{"compound": "CdMnAsCl", "space_group": "P-6m2, no. 187", "method": "LAK", "highest spin moment of any atom [μB]": 4.513}
{"compound": "manganese(II) iodide", "space_group": "C2/m, no. 12", "system": "+1.6% uniaxial strain along [010], other dimensions held", "method": "DFT (PBE)", "highest spin moment of any atom [μB]": 4.230, "experiment": "unstrained MnI2 (hexagonal, P-3m1): ordered moment = 4.6 μB (for Mn, neutron diffraction)"}
{"compound": "Ni2HfTiO6", "space_group": "R3, no. 146", "method": "r2SCAN meta-GGA", "highest spin moment of any atom [μB]": 1.662}
{"compound": "cubic perovskite KNiF3", "space_group": "Pm-3m", "system": "-2.4% uniaxial strain along [110]", "method": "PBEsol+U", "highest spin moment of any atom [μB]": 1.801, "experiment": "unstrained KNiF3 (perovskite, Pm-3m): ordered moment = 1.9 μB (for Ni, neutron diffraction)"}
{"compound": "MoReTe4", "space_group": "P-6m2", "system": "at 3 GPa", "method": "rVV10", "highest spin moment of any atom [μB]": 0.452}
{"compound": "LaMn2Os2B4", "space_group": "P4_2, no. 77", "method": "DFT (PBE)", "highest spin moment of any atom [μB]": 1.290}
{"compound": "MgMnSnO4", "space_group": "Imma, no. 74", "method": "r2SCAN meta-GGA", "highest spin moment of any atom [μB]": 4.500}
{"compound": "hexagonal gadolinium oxide", "method": "SCAN", "highest spin moment of any atom [μB]": 6.835}